Task: estimate the rev-vdW-DF2 result for Ru(chd) adsorbed on Ru/Si-terminated CsCl-type RuSi(110) (chd: 1,3-cyclohexadiene).
Answer: closest Ru(ads)–Si(surf) contact 2.31 Å, shortest adsorbate-surface Ru-Ru bond length 2.49 Å, longest Ru-C bond length in the adsorbate 2.24 Å and maximum C-C bond length within the adsorbate 1.54 Å

Q: What does rev-vdW-DF2 give for Ru(acac)(CO)2 adsorbed on Ru(0001) precovered with 15.7 Si per nm² (1.59 nm² cell, acac: acetylacetonate) (remark: the search may have missed a lower arrangement of the layer)?
A: The closest Ru(ads)–Si(surf) contact is 2.38 Å, the closest O(ads)–Si(surf) contact is 1.68 Å, the maximum C-C bond length within the adsorbate is 1.50 Å, the intramolecular Ru–O bond length of the adsorbed species is 2.28 Å, the longest C-O bond length in the adsorbate is 1.35 Å and the intramolecular Ru–C bond length of the adsorbed species is 1.91 Å.